Within hybrid DFT (HSE06), Cr4CoGaS8 (space group F-43m, cubic) is found to have a maximum spin magnetic moment on a single atom of 2.907 μB.
BaZnIn6 (space group P4/mmm) was studied in DFT (PBEsol), where its ΔH_f equals -0.23 eV atom⁻¹.
Within DFT (r2SCAN), TaMo3 (space group Immm) is found to have a mean density of states in a window of roughly ±0.2 eV centred on E_F of 0.437 states/eV per atom and an average electron speed at the Fermi level of 7.712 10⁵ m/s.
Within DFT (r2SCAN), Nd2Ir3RhGe4 (space group P-4m2, tetragonal) (P = 5 GPa) is found to have a V/N of 17.8 A^3/atom.